{"formula": "delafossite NdCuO2", "case": "T/K = 300", "xc": "DFT-r2SCAN", "frequency below which heat is carried (50%) [cm-1]": 48, "frequency below which heat is carried (90%) [cm-1]": 156}
{"formula": "Ca3Cu2Zn2P4", "sg": "P-3m1, #164", "case": "T/K = 600", "xc": "DFT-r2SCAN", "frequency below which heat is carried (50%) [cm-1]": 71, "frequency below which heat is carried (90%) [cm-1]": 134}
{"formula": "MoN2", "sg": "P63/mmc, #194", "case": "T/K = 300", "xc": "DFT-r2SCAN", "frequency below which heat is carried (50%) [cm-1]": 143, "frequency below which heat is carried (90%) [cm-1]": 263}
{"formula": "Ca2MnN3", "sg": "P-1, #2", "case": "T/K = 600", "xc": "DFT-r2SCAN", "frequency below which heat is carried (50%) [cm-1]": 87, "frequency below which heat is carried (90%) [cm-1]": 290}
{"formula": "fergusonite LaNbO4", "case": "T/K = 600", "xc": "DFT-r2SCAN", "frequency below which heat is carried (50%) [cm-1]": 76, "frequency below which heat is carried (90%) [cm-1]": 414}
{"formula": "Sr2Ca3Sb4", "sg": "P21/c", "case": "at 600 K", "xc": "r²SCAN+rVV10", "frequency below which heat is carried (50%) [cm-1]": 31, "frequency below which heat is carried (90%) [cm-1]": 93}
{"formula": "MgGa2SiN4", "sg": "I-42m, #121", "case": "T/K = 600", "xc": "DFT-r2SCAN", "frequency below which heat is carried (50%) [cm-1]": 106, "frequency below which heat is carried (90%) [cm-1]": 212}
{"formula": "MgMnSe2", "sg": "R3m, #160", "case": "T/K = 300", "xc": "r²SCAN+rVV10", "frequency below which heat is carried (50%) [cm-1]": 40, "frequency below which heat is carried (90%) [cm-1]": 90}
{"formula": "Ca2FeTaO6", "sg": "P21/c, #14", "case": "T/K = 300", "xc": "r²SCAN+U", "frequency below which heat is carried (50%) [cm-1]": 76, "frequency below which heat is carried (90%) [cm-1]": 237}
{"formula": "scheelite-type SrZnF4", "case": "T/K = 300", "xc": "DFT-r2SCAN", "frequency below which heat is carried (50%) [cm-1]": 47, "frequency below which heat is carried (90%) [cm-1]": 173}
{"formula": "FeP3O11", "sg": "C2/c", "case": "at 600 K", "xc": "r²SCAN+U", "frequency below which heat is carried (50%) [cm-1]": 54, "frequency below which heat is carried (90%) [cm-1]": 217}
{"formula": "Ba7Ti2Nb4O21", "sg": "R-3m, #166", "case": "T/K = 300", "xc": "DFT-r2SCAN", "frequency below which heat is carried (50%) [cm-1]": 55, "frequency below which heat is carried (90%) [cm-1]": 205}
{"formula": "CuMg(SeO4)2", "sg": "P21/c, #14", "case": "T/K = 600", "xc": "DFT-r2SCAN", "frequency below which heat is carried (50%) [cm-1]": 52, "frequency below which heat is carried (90%) [cm-1]": 202}
{"formula": "ZrTiS6", "sg": "Pm, #6", "case": "T/K = 300", "xc": "r²SCAN+rVV10", "frequency below which heat is carried (50%) [cm-1]": 61, "frequency below which heat is carried (90%) [cm-1]": 151}
{"formula": "MgAlCrS4", "sg": "Imma", "case": "at 300 K", "xc": "DFT-r2SCAN", "frequency below which heat is carried (50%) [cm-1]": 67, "frequency below which heat is carried (90%) [cm-1]": 197}
{"formula": "EuMoO4F", "sg": "P21/c, #14", "case": "T/K = 600", "xc": "DFT-r2SCAN", "frequency below which heat is carried (50%) [cm-1]": 44, "frequency below which heat is carried (90%) [cm-1]": 743}